Relaxed structures from a DFT study of the reaction RhCl(CO)2* → RhCl(CO)* + CO* on Al/Rh-terminated RhAl(110) precovered with 3.0 CH3CH(CH2)CH3 per nm²

They can include metastable forms and reference structures, such as a clean host or a free molecule. Learned potentials proposed many of the starting structures, and made any amorphous part.

A slab (Al32C12H27Rh32), relaxed in rev-vdW-DF2 with the first 32 atoms held:
103
Lattice="10.3569 0 0 -3.4523 9.7646 0 0 0 25" pbc="T T F"
Rh 0.863 1.221 6
Al 3.452 1.221 6
Rh 6.042 1.221 6
Al 8.631 1.221 6
Al 0 3.662 6
Rh 2.589 3.662 6
Al 5.178 3.662 6
Rh 7.768 3.662 6
Rh -0.863 6.103 6
Al 1.726 6.103 6
Rh 4.315 6.103 6
Al 6.905 6.103 6
Al -1.726 8.544 6
Rh 0.863 8.544 6
Al 3.452 8.544 6
Rh 6.042 8.544 6
Al 0 0 8.114
Rh 2.589 0 8.114
Al 5.178 0 8.114
Rh 7.768 0 8.114
Rh -0.863 2.441 8.114
Al 1.726 2.441 8.114
Rh 4.315 2.441 8.114
Al 6.905 2.441 8.114
Al -1.726 4.882 8.114
Rh 0.863 4.882 8.114
Al 3.452 4.882 8.114
Rh 6.042 4.882 8.114
Rh -2.589 7.324 8.114
Al 0 7.324 8.114
Rh 2.589 7.324 8.114
Al 5.179 7.324 8.114
Rh 0.873 1.212 10.184
Al 3.451 1.222 10.245
Rh 6.064 1.215 10.2
Al -0.003 3.663 10.232
Rh 2.591 3.659 10.176
Al 5.176 3.659 10.245
Rh 7.757 3.67 10.19
Rh -0.891 6.119 10.179
Al 1.718 6.102 10.241
Rh 4.33 6.102 10.198
Rh 6.042 8.537 10.191
Rh 0.856 8.551 10.194
Al 8.632 1.218 10.273
Al 6.897 6.097 10.311
Al -1.732 8.544 10.261
Al 3.456 8.549 10.267
Rh 4.284 2.441 12.246
Rh -0.854 2.467 12.239
Rh 0.843 4.878 12.238
Rh 2.584 0.002 12.277
Rh 2.566 7.332 12.259
Al 5.191 0.029 12.369
Rh 7.753 0.01 12.402
Al 10.326 0.005 12.36
Al 1.704 2.463 12.413
Al 6.932 2.473 12.425
Rh 5.939 4.807 12.355
Al -1.725 4.896 12.388
Al 3.392 4.9 12.366
Al -0.013 7.282 12.381
Al 5.192 7.323 12.383
Rh -2.575 7.369 12.397
C 6.265 3.815 14.355
H 2.591 7.638 14.425
H -0.786 9.686 14.378
H 4.35 2.763 14.48
H 7.043 3.015 14.476
C -2.441 7.368 14.588
C 4.726 9.636 14.569
H 9.235 0.134 14.752
H 7.644 6.333 14.843
H 6.752 4.661 14.874
H 3.931 5.239 14.897
H -0.283 7.271 14.891
H 7.615 0.73 14.969
H 4.973 7.526 15.024
H 7.093 8.001 14.958
C 5.024 3.357 15.156
C -1.172 7.752 15.358
C 2.925 8.012 15.424
C 4.4 8.396 15.412
C -0.936 9.255 15.406
C 4.223 4.536 15.695
H 2.288 8.878 15.669
H 1.65 0.018 15.839
H 5.914 1.515 15.926
H -0.037 9.52 15.984
H 2.716 7.208 16.148
H 3.305 4.202 16.201
C 5.421 2.424 16.304
H 4.832 5.106 16.419
H -1.355 6.102 16.781
C -1.254 7.198 16.791
H 4.541 2.116 16.89
C 4.871 8.638 16.858
H 5.939 8.902 16.892
H 6.125 2.932 16.986
H -2.128 7.614 17.319
H 4.305 9.469 17.312
H -0.352 7.454 17.37
H 4.719 7.743 17.482
